Simulation summary

According to r2SCAN ΔSCF, a Hf-on-Si substitution paired with interstitial H in quartz (SiO2) (P3221) (charge +1, atom: O with 1 H at 1.00 Å, 1 Si at 1.71 Å and 1 Hf at 2.09 Å, 1.0 Å from the defect) (remark: such values missed their lab check) has a ΔBE(O 1s) vs. defect-free bulk of 3.05 eV, an initial-state O 1s binding-energy shift with respect to the pristine crystal of 3.11 eV and a final-state contribution to the O 1s core-level shift relative to the perfect crystal of -0.06 eV.

At the r2SCAN ΔSCF level, an O atom (neighbours Ga at 1.82 Å (which has 4 O), Zn at 1.99 Å (4 O), In at 2.10 Å (5 O)) in amorphous InGaZnO4 with a low mass density of 5.53 g cm⁻³ (defect-free, quenched sample 2) (remark: not checked against measurements; a learned potential made the glass) shows an E_B(O 1s) − ⟨E_B(O 1s, defect-free film)⟩ of -0.56 eV.